## Ce2Pt4Si2P in Cm
r²SCAN results
worst-axis ρ0λ: 146 ×10⁻¹⁶ Ω m²
spin polarization P of the electric current: 7 %

## Y₂NiPt₃Al₄ in No. 115
r²SCAN results
worst-axis ρ0λ: 29.4 ×10⁻¹⁶ Ω m²

## Ba₆RhPt₂Ag in No. 146
r²SCAN results
worst-axis ρ0λ: 43.6 ×10⁻¹⁶ Ω m²

## La₅Ga₂Ge in No. 140
r²SCAN results
worst-axis ρ0λ: 41.4 ×10⁻¹⁶ Ω m²
spin polarization P of the electric current: -10 %